DFT results

- SrY2Te4 in Cmcm: PET-OMat-S (machine-learned potential) bulk modulus 38 GPa
- Mo$_{8}$Rh$_{4}$AlNi$_{3}$ in I4/mmm: PET-OMat-S (machine-learned potential) bulk modulus 225 GPa